Calculated properties

1. Zn(H2PO4)2·2H2O (P21/c): r2SCAN+rVV10 elastic constant C46 1.0 GPa
2. LiHC₂O₂ (P1̄): r²SCAN nearest-neighbour bond length d(H–C) 1.08 Å, nearest-neighbour bond length d(C–O) 1.26 Å, nearest-neighbour bond length d(Li–O) 1.93 Å
3. Ni13Pd2 (P-1): r²SCAN elastic constant C44 71.2 GPa, elastic constant C55 77.4 GPa, elastic constant C66 59.6 GPa, elastic constant C14 7.1 GPa, elastic constant C15 4.3 GPa, elastic constant C16 2.6 GPa
4. Au₆InZn₂ (C2/m): r²SCAN N(EF) 0.27 per eV per atom
5. MgRh4Ir3 (C2/m): r²SCAN avg. Bader vol. (Mg) 4.7 Å³, avg. Bader vol. (Rh) 14.5 Å³, avg. Bader vol. (Ir) 16.6 Å³
6. Fe₂Mo₃O₁₂ (Pbcn): r2SCAN+U average net Bader charge per Fe atom 2.07 e, average net Bader charge per Mo atom 2.81 e, average net Bader charge per O atom -1.05 e
7. CGa₆Nb₁₀ (P3̄1m): r²SCAN 2p orbital population per C atom (occupied states) 3.2, barycentre of the filled part of the C 2p band referenced to the Fermi energy -3.89 eV
8. HK₂SbZn (P2₁/m): r2SCAN + SOC valence-band spin-splitting energy 0.00 meV, k-linear spin-splitting coefficient of the valence band 0.00 eV Å, spin splitting of the conduction band 0.00 meV, coefficient α of the linear-in-k spin splitting in the conduction band 0.00 eV Å
9. Al2SbTe4 (P4/nnc): r2SCAN+rVV10 energy offset between the first and second valence bands 0.00 eV
10. celsian (Al₂BaO₈Si₂): r²SCAN formation enthalpy -3.28 eV atom⁻¹; vs expt.: Al2BaO8Si2 (phase not stated): formation enthalpy -4222.1 kJ/mol (298 K)
11. C₉H₂₄Ga₂N₂ (P2/c): r2SCAN+rVV10 formation enthalpy -0.13 eV atom⁻¹
12. Cu₂InSSe₂ (Cc): r²SCAN barycentre of the filled part of the Se 4p band referenced to the Fermi energy -3.24 eV, 3p orbital population per S atom (occupied states) 4.8, barycentre of the filled part of the S 3p band referenced to the Fermi energy -3.71 eV
13. Fe₃O₁₂Sr₄Zn (Im3̄m): HSE calculated single-spin-channel band gap 2.30 eV
14. PuSn₂ (I4₁/amd): r²SCAN maximum spin moment within an atomic sphere 5.16 μB, energy by which the best altermagnetic configuration is favored over the best non-altermagnetic one -31 meV per magnetic atom
15. H₆K₄Mg (P4/mnc): r2SCAN + SOC valence-band spin-splitting energy 0.00 meV, k-linear spin-splitting coefficient of the valence band 0.00 eV Å, spin splitting of the conduction band 0.00 meV, coefficient α of the linear-in-k spin splitting in the conduction band 0.00 eV Å
16. CsUTaS6 (P312): r2SCAN+rVV10 3p orbital population per S atom (occupied states) 4.4, occupied S 3p band center relative to the valence band maximum -1.85 eV